DFT results

With HSE06, we obtain for the Y-Ti pair (YHf–TiHf) in polar orthorhombic HfO₂ in Pca2₁, no. 29 (charge 0, spin 1/2, about C1 symmetry, nucleus: Ti with 7 O at 1.88 to 2.29 Å, part of the defect, 2.15 Å from the atom with the most spin) (remark: a lower, rearranged state exists; the electron may be partly the host's own) a N↑ − N↓ in the atom's Voronoi cell of -0.039 electrons, a s-orbital spin population in the atom's PAW sphere of -0.002 electrons, a site-projected net spin of p character (PAW sphere) of -0.003 electrons and an atomic d spin population ρ_d (PAW sphere) of -0.037 electrons. Calculations on Fe at the Si position (FeSi) in beta-SiC (3C polytype, charge +1, spin 1/2, about D2d symmetry, nucleus: Si with 4 C at 1.88 to 1.91 Å, 3.1 Å from the atom with the most spin, mean of 8 alike) with PBEsol on HSE06 geometries (remark: the ground state is unsure; may be spin-contaminated; not a gapped ground state in this method) yield a N↑ − N↓ in the atom's Voronoi cell of 0.005 electrons.